Calculated properties

1. HoOBr (P4/nmm), orbitals: Br Ho O: r2SCAN+rVV10 (remark: 4f moments left out) total magnetic moment per area of an isolated single layer 0 μB per nm²